First-principles data

Crystal, Space group, Case, Method, Remark, Result
(102)-oriented Bi2Ba5O2 surface, P4/mmm, -, r2SCAN+rVV10, may be polar, surface energy 0.66 J/m²
LiCaLaWO6, P-1, (01-1) surface, DFT (r2SCAN), may be polar, surface energy 1.03 J/m²
Sb9Te, R-3m, (0001) surface, r2SCAN+D4, -, surface energy 0.20 J/m²
Al7Y2NaC7, P6_3/mmc, -, DFT (r2SCAN), -, density 3.61 g/cm³; energy above competing phases 32 meV/atom; cohesive energy 5.51 eV/atom